Calculated properties

[r²SCAN] terbium nickel silicide TbNi2Si3 (space group No. 139): formation energy = -0.72 eV per atom
[r²SCAN] calcite CaCO3 (space group R-3c), (10-17) surface: surface energy = 0.65 J/m² [expt.: CaCO3 (R-3c): surface energy 0.23 J/m² (single crystal, 298 K)]
[r²SCAN] rubidium titanium oxide Rb2Ti6O13 (space group No. 12): bulk modulus = 130 GPa
[PBEsol] lithium titanium sulfide LiTi4S8 (space group No. 216), (100)-oriented surface: surface energy = 0.34 J/m²